Calculated properties

Within DFT (r2SCAN), a missing O atom paired with a Ta-for-Zr substitution in monoclinic ZrO2 (space group P21/c, #14) (defect charge +1, O site with CN = 4, host d(O–Zr) = 2.15–2.27 Å) (remark: such values missed their lab check) is found to have an initial-state O 1s binding-energy shift from the perfect crystal (one atom 3.2 Å from the defect's centre) of 0.22 eV, an initial-state O 1s binding-energy shift from the perfect crystal (one atom 3.4 Å from the defect's centre, the lower in value of 2 sorts there) of 0.14 eV, an initial-state O 1s binding-energy shift from the perfect crystal (one atom 3.4 Å from the defect's centre, the higher in value of 2 sorts there) of 0.29 eV, an initial-state O 1s binding-energy shift from the perfect crystal (one atom 3.5 Å from the defect's centre) of 0.19 eV, an initial-state O 1s binding-energy shift from the perfect crystal (one atom 3.9 Å from the defect's centre) of 0.14 eV and an initial-state O 1s binding-energy shift from the perfect crystal (one atom 4.0 Å from the defect's centre) of 0.19 eV. Within DFT (r2SCAN), Zr on Sc's site next to Zr on Sc's site in cubic Sc2O3 (space group Ia-3) (charge 0, on the Sc site with 6 O at 2.08 to 2.16 Å) (remark: such values missed their lab check) is found to have an initial-state O 1s binding-energy shift from the perfect crystal (one atom 1.3 Å from the defect's centre) of 0.47 eV, an initial-state O 1s binding-energy shift from the perfect crystal (one atom 2.5 Å from the defect's centre) of 0.29 eV, an initial-state O 1s binding-energy shift from the perfect crystal (mean over 2 atoms 2.7 Å from the defect's centre) of 0.29 eV, an initial-state O 1s binding-energy shift from the perfect crystal (one atom 2.8 Å from the defect's centre, the 3rd highest in value of 3 sorts there) of 0.13 eV, an initial-state O 1s binding-energy shift from the perfect crystal (one atom 2.8 Å from the defect's centre, the 2nd highest in value of 3 sorts there) of 0.20 eV and an initial-state O 1s binding-energy shift from the perfect crystal (one atom 2.8 Å from the defect's centre, the highest in value of 3 sorts there) of 0.28 eV.